Simulation summary

Compound, Symmetry, Case, Theory, Remark, Result
tetragonal NbSe₈VY₂, "I4̄, no. 82", -, DFT (PBEsol), -, maximum phonon frequency at Γ (simulation cell) 336.0 cm^-1
tetragonal Ag₉Cu (110) surface, "P4/m, no. 83", slab thickness = 18.0 Å, SCAN+rVV10, -, electron work function 4.17 eV
TiNi4Cu3, I4/mmm, -, HSE06 hybrid DFT, -, electronic density of states near the Fermi level (within about 0.2 eV) 0.380 states/eV per atom
YAgSeTe, Cmm2, -, r2SCAN0, -, theoretical maximum gap around the Fermi energy 2.349 eV; theoretical energy gap between occupied and unoccupied states 2.349 eV
tetragonal Na₄O₅Tc, "I4, no. 79", "substitutional Mg impurity at the Na site, sublattice concentration 1/12", r2SCAN meta-GGA, -, a-axis length 7.020 Å; cell length c 4.974 Å; average of the 6 shortest interatomic distances from the doping site 2.197 Å; relative change in volume per atom -1.668 %
rock-salt CdO, -, "substitutional Br impurity at the O site, sublattice concentration 1/16", r2SCAN meta-GGA, -, a-axis length 4.809 Å; average of the 6 shortest interatomic distances from the doping site 2.634 Å; relative change in volume per atom 5.453 %
YCu4, I4/mmm, -, DFT (PBEsol), -, volume 14.9 A^3/atom
GaB3N2P2, Cm, "Si substituting for Ga (3-fold site), 1 in 4", r2SCAN+D3(BJ), doubtful: a label or description may not fit the structure that was computed, a-axis length 12.06 Å; unit-cell parameter b 2.876 Å; cell length c 10.04 Å
monoclinic CaSb₇Te₆, "Pm, no. 6", near pair, r2SCAN+rVV10, -, theoretical energy gap between occupied and unoccupied states 0.000 eV
tetragonal Pt₂Si₄TiW, "P4/mmm, no. 123", "substitutional Nb impurity at the Ti site, sublattice concentration 1/4", DFT (PBEsol), -, substitution energy 0.40 eV
orthorhombic ordered Sn₀.₅Si₂Ge₁.₅C (100) surface, "Imm2, no. 44", slab thickness = 5.2 Å, DFT (PBEsol), -, surface energy per unit area 1.07 J m-2
CaNb2O6, C2/m, "(010) surface, 3.8 Å film", HSE12s, -, theoretical min. direct gap 5.146 eV
tetragonal O₄SnSr₂, "P4₂/ncm, no. 138", "substitutional Mo impurity at the Sn site, sublattice concentration 1/4", r2SCAN+rVV10, -, total magnetic moment per cell 2 Bohr magnetons
cubic ordered Mg₀.₇₅Zn₀.₂₅O, "P4̄3m, no. 215", "neutral Zn-site vacancy, supercell of 32 atoms", mBJ, -, total magnetic moment per cell 2 Bohr magnetons; largest local spin magnetic moment μ_spin 0.439 Bohr magnetons
tetragonal Ag₂GeMgTe₄, "I4̄2m, no. 121", "neutral Mg-on-Ge antisite defect, supercell of 32 atoms", r2SCAN meta-GGA, "doubtful: the moment doesn't fit the electron count, so bands are partly filled on this k-mesh", total magnetic moment per cell 0.686 Bohr magnetons; largest local spin magnetic moment μ_spin 0.053 Bohr magnetons
orthorhombic C₃GeSi₄, "Amm2, no. 38", "neutral Ge-site vacancy, supercell of 32 atoms", vdW-DF-cx, -, electronic density of states near the Fermi level (within about 0.4 eV) 0.115 states/eV per atom